NaYTiNbO6 (P21) by r²SCAN+rVV10 → highest plasma frequency of any direction 1.62 eV
Au₂Zn₃ (P3̄m1, #164) by r²SCAN+rVV10 → highest plasma frequency of any direction 7.97 eV
MgCdIn₂ (F4̄3m, #216) by r²SCAN+rVV10 → highest plasma frequency of any direction 9.08 eV
Li₅Ir₄F (P2/m, #10) by r²SCAN+rVV10 → highest plasma frequency of any direction 5.42 eV, difference between the highest and the lowest plasma frequency 5.13 eV
Ca₂ZrNbO₆ (P2₁/c, #14) by r²SCAN+rVV10 → highest plasma frequency of any direction 0.64 eV